DFT results

[r²SCAN+rVV10] Hf₁₅Te₁₀Br₂ (space group Cm), short dopant–dopant distance: mean density of states in a window of roughly ±0.4 eV centred on EF = 0.487 states/eV per atom
[DFT-PBEsol] rock-salt tantalum(IV) carbide (space group Fm-3m), Ti atom occupying a Ta lattice site (TiTa), 1 in every 27 substituted: mean density of states in a window of roughly ±0.4 eV centred on EF = 0.306 states/eV per atom
[r²SCAN+SOC] Zr10AlSnSb4 (space group C2), neutral Sb interstitial, 32-atom cell: mean density of states in a window of roughly ±0.4 eV centred on EF = 0.631 states/eV per atom
[DFT-PBEsol] Pd6AuSn12 (space group R-3) (remark: doubtful): mean density of states in a window of roughly ±0.4 eV centred on EF = 0.475 states/eV per atom
[v2-sregTM] GdNiAl (space group P-62m): mean density of states in a window of roughly ±0.4 eV centred on EF = 0.724 states/eV per atom, spin polarisation in the vicinity of the Fermi level = 1.21 %, largest local magnetic moment (spin contribution) = 6.870 μB
[DFT (r2SCAN)] Sr₂Pd₄InAs₃ (space group C222), Cd atom occupying a Pd lattice site (CdPd) (site 1 of 3), 1 in every 12 substituted: mean density of states in a window of roughly ±0.4 eV centred on EF = 0.470 states/eV per atom
[r²SCAN+SOC] Zr₃IrRh₂Zn₃ (space group P31m): mean density of states in a window of roughly ±0.4 eV centred on EF = 0.683 states/eV per atom
[r²SCAN+rVV10] HfIrAl2 (space group Cmcm): mean density of states in a window of roughly ±0.4 eV centred on EF = 0.426 states/eV per atom
[DFT (r2SCAN)] Fe6Co3Pt4Ni3 (space group Cmmm), Ga substituting for Co (next to 8 Fe and 4 Pt), 1 in 6: mean density of states in a window of roughly ±0.4 eV centred on EF = 0.552 states/eV per atom, spin polarisation in the vicinity of the Fermi level = -56.76 %, total magnetic moment per cell = 53.13 μB, largest local magnetic moment (spin contribution) = 3.209 μB
[DFT-PBEsol] Sr₂In₃ (space group C2/m), Hg atom occupying an In lattice site (HgIn) (9-fold site), 1 in every 18 substituted: mean density of states in a window of roughly ±0.4 eV centred on EF = 0.759 states/eV per atom
[SOGGA] PtPd₅As (space group P4/mmm), Ga atom occupying an As lattice site (GaAs), 1 in every 4 substituted: mean density of states in a window of roughly ±0.4 eV centred on EF = 0.937 states/eV per atom
[DFT-PBEsol] BaCu₄P₂ (space group C2/m): mean density of states in a window of roughly ±0.4 eV centred on EF = 0.361 states/eV per atom
[rVV10] MoVS₃Te (space group P-6m2): mean density of states in a window of roughly ±0.4 eV centred on EF = 0.391 states/eV per atom, spin polarisation in the vicinity of the Fermi level = -28.47 %, largest local magnetic moment (spin contribution) = 0.720 μB
[WC] CaZnGa₃ (space group I-4m2), neutral Ga monovacancy (VGa) (5-fold site), 25 atoms per supercell: mean density of states in a window of roughly ±0.4 eV centred on EF = 0.311 states/eV per atom
[DFT (r2SCAN)] Pt₂Ag (space group P3), neutral Ag monovacancy (VAg) (next to 3 Ag and 9 Pt), 36 atoms per supercell: mean density of states in a window of roughly ±0.4 eV centred on EF = 0.819 states/eV per atom
[WC] ScHf₂Pt₂ (space group P4/mbm): mean density of states in a window of roughly ±0.4 eV centred on EF = 0.941 states/eV per atom
[hybrid DFT (HSE06)] Ba₂SnBi₂ (space group P4/mbm), neutral H interstitial (Hᵢ), 30 atoms per supercell: mean density of states in a window of roughly ±0.4 eV centred on EF = 0.381 states/eV per atom
[DFT (r2SCAN)] SrAg₆Zn₆ (space group C2/m), neutral Ag self-interstitial (Agᵢ), 26 atoms per supercell: mean density of states in a window of roughly ±0.4 eV centred on EF = 0.294 states/eV per atom
[HISS] Sr₂AgCu₃As₄ (space group P-4m2): mean density of states in a window of roughly ±0.4 eV centred on EF = 0.259 states/eV per atom
[DFT (LDA)] pentacopper silicide (Cu₅Si) (space group Cm), neutral Cu monovacancy (VCu) (site 1 of 5), 36 atoms per supercell: mean density of states in a window of roughly ±0.4 eV centred on EF = 0.301 states/eV per atom
[DFT (LDA)] TaW₈ (space group I4/mmm) (remark: doubtful): mean density of states in a window of roughly ±0.4 eV centred on EF = 0.469 states/eV per atom
[DFT (r2SCAN)] L10 VIr (space group P4/mmm), Pd substituting for V, 1 in 16 (remark: doubtful: the cells may be in different spin or electronic states, so their differences needn't come from the stated change): mean density of states in a window of roughly ±0.4 eV centred on EF = 0.940 states/eV per atom
[rVV10] Zr₈N₃O₂ (space group C2/m): mean density of states in a window of roughly ±0.4 eV centred on EF = 0.528 states/eV per atom
[hybrid DFT (HSE06)] A15 V3Pt (space group Pm-3n): mean density of states in a window of roughly ±0.4 eV centred on EF = 0.737 states/eV per atom